{"compound": "clean AlN (11-20)", "system": "reaction SiH4(g) → SiH3* + H* (dissociative adsorption; SiH3 goes to the N atom and H to the Al atom) at two bonded surface atoms (bare Al and bare N), 1.07 nm² supercell", "method": "HSE06-D3(BJ)//r2SCAN+rVV10", "remark": "not checked against measurements", "adsorption energy before reaction (negative if bound) [eV]": -1.04, "reaction energy from separated reactants to product [eV]": -1.92}
{"compound": "Cl in place of one Mo atom 4.0 Å below the stepped Mo(321) surface", "method": "RPBE on rescaled rev-vdW-DF2 geometries", "remark": "the same calculation in rev-vdW-DF2 missed its lab check on pure metals", "formation energy of substitutional Cl on the Mo site relative to HCl(g) − 1/2 H2(g) and Mo(s) [eV]": 4.36}